First-principles data

Calculations on CuGeAsSe (space group R3m) with SevenNet-l3i5 (machine-learned potential) yield a lowest optical phonon at the zone centre (negative if imaginary) of 47.58 cm⁻¹.

With GGA-PBEsol, we obtain for Sr3GeN3 (space group R-3) a formation energy of -0.75 eV per atom.